Calculated properties

low-density non-crystalline InGaZnO₄ (mass density 4.75 g/cm³), In atom (bonded to 5 O; to 6 O without the defect; 2.43 Å from the defect) at an O vacancy (charge +2; the missing O was bonded to 3 In and 1 Ga; nearest metals In at 2.0 Å, Ga at 2.2 Å, In at 2.4 Å, In at 2.8 Å and Zn at 3.5 Å) by DFT-r2SCAN (remark: not checked against measurements; a learned potential made the glass; without the cell's charged background, about 0.2 eV higher per unit of positive charge; with the core hole its sign may differ) -> initial-state In 1s core-level shift (CLS) from the mean In binding energy in the defect-free film 0.10 eV, initial-state contribution to the In 1s binding energy shift, referenced to the same atom with no defect present 0.31 eV
a-In–Ga–Zn–O with cation ratio In:Ga:Zn = 2:1:1, In atom (neighbours O at 2.08, 2.10, 2.20, 2.20, 2.22 and 2.35 Å; nearest metal Ga at 3.05 Å; 2.58 Å from the defect) at interstitial H (charge +1; as a hydroxyl; nearest metals Zn at 2.3 Å, In at 2.6 Å, In at 2.7 Å, In at 2.9 Å and In at 2.9 Å) by DFT-r2SCAN (remark: not checked against measurements; a learned potential made the glass; without the cell's charged background, about 0.2 eV higher per unit of positive charge; with the core hole its sign may differ) -> initial-state In 1s core-level shift (CLS) from the mean In binding energy in the defect-free film 0.07 eV, initial-state contribution to the In 1s binding energy shift, referenced to the same atom with no defect present 0.35 eV